DFT results

Compound & Symmetry & Functional & Result \\
\hline
RhZnGa & C2/m & r²SCAN & volume per atom 14 Å^3/atom \\
CaEu2Po3 & P-3m1 & HSE & calculated smallest direct gap 1.75 eV \\